Computed values

r2SCAN with HSE06 band edges gives interstitial B in Ga3AlP4 [P-43m] (an ordered alloy, in the growth that favours it most, with chemical potentials relative to the elements of -0.2 eV for B) (remark: a lower state may be missing; not checked against measurements) a formation energy with Fermi level at valence band top (charge -3) of 11.00 eV and a formation energy with Fermi level in mid gap of 4.20 eV.

rev-vdW-DF2 predicts that Al(Me-amd) adsorbed on Al-terminated Ni2Al3(10-11) (Me-amd: N,N'-dimethylacetamidinate) has a net Bader charge on the adsorbate of -2.19 e, a work function change on adsorption (one adsorbate per 1.21 nm²) of -0.41 eV and a highest harmonic wavenumber of the adsorbate of 3000 cm-1.

transition-state theory with Eckart tunneling on CCSD(T)//ωB97X-D3(BJ) gives the homogeneous gas-phase protolytic reaction between GeCl(OH)3 and H2O producing Ge(OH)4 and HCl (remark: the same calculation in ωB97M-V missed its lab check on rates; its basis overbinds saddles with such heavy atoms, so the barrier is probably too low) a log10 of the rate constant in cm³ molecule⁻¹ s⁻¹ (100 °C, high-pressure limit) of -22.2, a log10 of the rate constant in cm³ molecule⁻¹ s⁻¹ (200 °C, high-pressure limit) of -20.6, a log10 of the rate constant in cm³ molecule⁻¹ s⁻¹ (300 °C, high-pressure limit) of -19.6 and a log10 of the rate constant in cm³ molecule⁻¹ s⁻¹ (400 °C, high-pressure limit) of -18.8.

rev-vdW-DF2//r2SCAN+rVV10 gives the removal of one surface atom as SrCl2(g) on SrO-terminated tetragonal SrTiO3(001), initially clean, with 7.4 HCl nm⁻² adsorbed (1.21 nm² surface cell) (remark: not checked against measurements; a rebuilt layer, which a real surface needn't reach; an upper bound) a removal energy (at the easiest site found, with any ligands taken from the surface) of 3.52 eV.